Pt-Pd compound Pt₇Pd (space group Fm3̄m, no. 225), at 6 gigapascals by revTPSS => density of states within about 0.2 eV of the Fermi level 1.815 states/eV per atom
Co-Cu-Al compound Co₃CuAl₄ (space group Pmmm, no. 47) by vdW-DF-cx => density of states within about 0.2 eV of the Fermi level 0.612 states/eV per atom, spin polarisation near the Fermi level 7.47 %, largest spin moment on one atom 0.206 μB
titanium cobalt silicide (TiCoSi) (space group F4̄3m, no. 216) by r2SCAN+rVV10 => density of states within about 0.2 eV of the Fermi level 1.789 states/eV per atom, mean Fermi velocity 1.625 10⁵ m/s
Mn-Au-Ga compound MnAu₃Ga (space group P2₁/m, no. 11), AFM stacking of FM (010) layers by DFT (LDA) => density of states within about 0.2 eV of the Fermi level 0.354 states/eV per atom, largest spin moment on one atom 3.773 μB
SnTiS₂Se₂ (space group P1̄, no. 2), at the lattice parameters of SnSiS₂Se₂ by r2SCAN+D3(BJ) => density of states within about 0.2 eV of the Fermi level 0.202 states/eV per atom
Cd₂PbSiAs₄ (space group I4̄2m, no. 121) by DFT-r2SCAN => density of states within about 0.2 eV of the Fermi level 0.174 states/eV per atom
ordered CdS₀.₅Te₀.₅ (space group P4/mmm, no. 123) by DFT-PBEsol => density of states within about 0.2 eV of the Fermi level 0.240 states/eV per atom, mean Fermi velocity 5.335 10⁵ m/s
magnesium platinum gallium oxide (Mg₂PtGaO₆) (space group R3, no. 146) by DFT-PBEsol => density of states within about 0.2 eV of the Fermi level 0.498 states/eV per atom
V-Ni compound VNi₇ (space group Fm3̄m, no. 225), +2% equibiaxial strain in (001) by DFT-r2SCAN (remark: doubtful) => density of states within about 0.2 eV of the Fermi level 0.939 states/eV per atom, spin polarisation near the Fermi level -76.23 %, largest spin moment on one atom 0.996 μB
Ag-Au compound AgAu (space group R3̄m, no. 166) by PBEsol+SOC => density of states within about 0.2 eV of the Fermi level 0.281 states/eV per atom
VSe₂ (vanadium diselenide) (space group R3m, no. 160), at 0.5 gigapascals by TM => density of states within about 0.2 eV of the Fermi level 0.309 states/eV per atom, mean Fermi velocity 1.856 10⁵ m/s, spin polarisation near the Fermi level -47.14 %, largest spin moment on one atom 0.921 μB
Ra-Cr-Bi compound RaCr₂Bi₂ (space group I4/mmm, no. 139), -1% equibiaxial strain in (110) by DFT-PBEsol => density of states within about 0.2 eV of the Fermi level 0.598 states/eV per atom, largest spin moment on one atom 3.451 μB, energy relative to the unstrained cell 1.288 meV/atom, mean in-plane stress, positive in tension -0.659 GPa